Ga1 Ni2 Pt1 in I-4m2 by LDA → N(E) within ~0.2 eV of E_F 1.186 states/eV per atom, avg. Fermi velocity v_F 2.296 10⁵ m/s, largest local magnetic moment (spin contribution) 0.000 μ_B
Mg1 Zn8 in I4/mmm by LDA → N(E) within ~0.2 eV of E_F 0.270 states/eV per atom
B2 CoFe, +2.4% biaxial (110) strain at constant perpendicular cell length by HSE06 → N(E) within ~0.2 eV of E_F 0.124 states/eV per atom, spin polarization near E_F 90.99 %, largest local magnetic moment (spin contribution) 3.365 μ_B, energy difference ΔE with respect to the unstrained lattice 17.23 meV per atom, mean in-plane stress (negative in compression) 9.289 GPa [lab value: unstrained Fe0.5Co0.5 (B2, Pm-3m): ordered moment 3 μB (for Fe, ordered alloy, approximate value, polarised neutron diffraction)]
Au1 V5 in Cmmm by LDA → N(E) within ~0.2 eV of E_F 0.964 states/eV per atom
beta-tin in I41/amd by PBEsol+D3(BJ) → N(E) within ~0.2 eV of E_F 0.442 states/eV per atom, avg. Fermi velocity v_F 13.26 10⁵ m/s, free-carrier plasma energy averaged over all directions 9.319 eV, free-carrier plasma energy in the ab plane 9.546 eV, c-axis unscreened plasma energy 8.847 eV, (ρλ)_avg over directions 8.265 10⁻¹⁶ Ω m²
Al5 Cu4 Pt1 in P4/mmm by HSE06 → N(E) within ~0.2 eV of E_F 0.198 states/eV per atom
Cr1 Ta2 V2 W1 in P4mm by LDA (VWN) → N(E) within ~0.2 eV of E_F 1.135 states/eV per atom
Pd2Ag2Zn in I4/mmm by HISS → N(E) within ~0.2 eV of E_F 0.190 states/eV per atom, arithmetic mean of the Voigt and Reuss shear moduli 45.37 GPa, Young's modulus E in the Hill approximation 120.6 GPa, elastic modulus C11 172.2 GPa, elastic modulus C12 81.63 GPa, elastic modulus C13 102.3 GPa
Au1 F6 Sc1 in R-3 by rev-vdW-DF2+U+SOC → N(E) within ~0.2 eV of E_F 1.040 states/eV per atom
Ca2 Hg1 Rh2 in Immm by optB88-vdW → N(E) within ~0.2 eV of E_F 0.671 states/eV per atom
B6 Hf1 Ti2 in P6/mmm by HSE12 → N(E) within ~0.2 eV of E_F 0.101 states/eV per atom
B2 RhIn, (110) biaxial strain, ε = +1.6% by HISS → N(E) within ~0.2 eV of E_F 0.341 states/eV per atom, avg. Fermi velocity v_F 6.030 10⁵ m/s, energy difference ΔE with respect to the unstrained lattice 6.050 meV per atom, mean in-plane stress (negative in compression) 3.425 GPa
Ir1 La1 P2 Pt1 in I-4m2 by vdW-DF2 → N(E) within ~0.2 eV of E_F 1.012 states/eV per atom
Cu2 In1 Sn4 in R-3m, at the lattice parameters of AgCu2Sn4 by PBEsol → N(E) within ~0.2 eV of E_F 0.350 states/eV per atom
Al1 Au1 Nb1 in I4mm by rSCAN → N(E) within ~0.2 eV of E_F 0.552 states/eV per atom, avg. Fermi velocity v_F 3.943 10⁵ m/s
Bi1 Ga2 In2 P3 in R3m by r2SCAN → N(E) within ~0.2 eV of E_F 0.053 states/eV per atom
Nb2GaC MAX phase in P63/mmc, +2.4% biaxial strain in the (11-20) plane by PBEsol → N(E) within ~0.2 eV of E_F 0.451 states/eV per atom, energy difference ΔE with respect to the unstrained lattice 17.88 meV per atom, mean in-plane stress (negative in compression) 8.200 GPa
CeRuAsO in P4/nmm by PBEsol → N(E) within ~0.2 eV of E_F 1.236 states/eV per atom, spin polarization near E_F 65.17 %, largest local magnetic moment (spin contribution) 0.508 μ_B
WP2 in Cmc21 by r2SCAN → N(E) within ~0.2 eV of E_F 0.166 states/eV per atom, free-carrier plasma energy averaged over all directions 2.371 eV, (ρλ)_avg over directions 41.42 10⁻¹⁶ Ω m²
MoRuNi2 in Pmm2 by mTASK → N(E) within ~0.2 eV of E_F 0.869 states/eV per atom, avg. Fermi velocity v_F 2.996 10⁵ m/s
C4 Mo1 V4 in I4/m by PBEsol → N(E) within ~0.2 eV of E_F 0.474 states/eV per atom
Ag1 Rh1 W2 in Pmm2 by r2SCAN → N(E) within ~0.2 eV of E_F 0.645 states/eV per atom, avg. Fermi velocity v_F 4.247 10⁵ m/s, free-carrier plasma energy averaged over all directions 4.950 eV, (ρλ)_avg over directions 9.936 10⁻¹⁶ Ω m²
Fe2Zn3 in P-3m1 by WC → N(E) within ~0.2 eV of E_F 0.741 states/eV per atom, spin polarization near E_F -41.60 %, largest local magnetic moment (spin contribution) 2.085 μ_B
Cu2 In1 S4 Si1 in I-42m by PBEsol → N(E) within ~0.2 eV of E_F 0.241 states/eV per atom
Al3 Co1 Ru2 in P4/mmm by MS-PBEl → N(E) within ~0.2 eV of E_F 0.608 states/eV per atom
AgCu2Ga in P4/mmm by HSE06 (remark: doubtful: it relaxed to a cell whose proportions differ from the given one's by over 8%) → N(E) within ~0.2 eV of E_F 0.230 states/eV per atom, avg. Fermi velocity v_F 12.78 10⁵ m/s
MgRhNiIn in F-43m by WC → N(E) within ~0.2 eV of E_F 0.565 states/eV per atom, avg. Fermi velocity v_F 4.485 10⁵ m/s
Cr3 Rh1 in Pm-3m by LDA+SOC → N(E) within ~0.2 eV of E_F 1.437 states/eV per atom
P1 Ru1 Sr1 in P4/nmm, -2.4% biaxial (001) strain at constant perpendicular cell length by LDA+SOC → N(E) within ~0.2 eV of E_F 0.538 states/eV per atom
Ge1 Rh4 Si1 Ti2 in Cmmm, (001) biaxial strain, ε = +0.75% by LDA → N(E) within ~0.2 eV of E_F 0.473 states/eV per atom
Zr2TiC3 in Immm by HSE06 → N(E) within ~0.2 eV of E_F 0.104 states/eV per atom
Al1 Nb1 Ti1 W1 in P4mm by HISS+SOC → N(E) within ~0.2 eV of E_F 0.299 states/eV per atom, avg. Fermi velocity v_F 3.909 10⁵ m/s